Calculated properties

Formula & Symmetry & Method & Calculated electronic band gap [eV] \\
\hline
Mg2VN3 & Cmc21 & HSE & 3.04 \\